DFT results

We ran harmonic transition-state theory on rev-vdW-DF2 on the reaction Ru(chd)(CO)3* → Ru(chd)(CO)2* + CO* on Al-terminated RuAl(100) precovered with 14.9 Al per nm² (1.61 nm² cell, chd: 1,3-cyclohexadiene) (remark: this method missed its lab check on clean surfaces' barriers; the surface itself rearranges; the saddle has no imaginary mode on a rigid slab; the layer is metastable; may be too fast, as any rise to the separated fragments isn't counted) and found that its log10 of the forward rate coefficient in s⁻¹ at 200 °C is 12.0, its log10 of the forward rate coefficient in s⁻¹ at 300 °C is 12.0 and its log10 of the forward rate coefficient in s⁻¹ at 400 °C is 12.0.
We ran ωB97M-V/SMD//B3LYP-D4 on the aqueous cleavage of the Si-O bond of Si(OH)3-OC(O)CH3 (a cluster model of deposited SiO2) by F⁻ (with 3 extra explicit water molecules and 1 M etchant, via an associative route) (remark: this method missed its lab check) and found that its gas-phase ΔEel part of the activation Gibbs energy at 25 °C is -113.6 kJ mol⁻¹, its contribution of implicit solvation to the free energy of activation at 25 °C is 62.6 kJ mol⁻¹, its ΔZPE‡ at 25 °C is 16.0 kJ mol⁻¹, its finite-temperature enthalpy correction to the Gibbs free energy barrier (without ZPVE) at 25 °C is -4.9 kJ mol⁻¹ and its entropic contribution (−TΔS‡) to the Gibbs free energy of activation at 25 °C is 66.2 kJ mol⁻¹.